Computed values

* polar Pca2₁ phase of ZrO2 with 6.25 cat.% Al and compensating vacancies on 1.56% of O sites, film constrained in plane to the (001) net of the polar phase, biaxially strained by -2%, own lowest-energy orientation, alloy modeled by one Zr30Al2O63 SQS: r²SCAN+rVV10 effective CN of Al 5.0, mean bond distance of Al to its bonded neighbours 1.898 Å, effective CN of Zr 6.5, mean bond distance of Zr to its bonded neighbours 2.136 Å, effective CN of O 3.2, mean bond distance of O to its bonded neighbours 2.118 Å
* ZB AlN containing 4.17% zinc and 4.17% hafnium (cation basis), σ = 0, single SQS configuration, Al44Zn2Hf2N48: r²SCAN+rVV10 effective CN of Al 4.0, mean bond distance of Al to its bonded neighbours 1.893 Å, effective CN of Hf 4.0, mean bond distance of Hf to its bonded neighbours 2.026 Å, effective CN of Zn 3.9, mean bond distance of Zn to its bonded neighbours 2.020 Å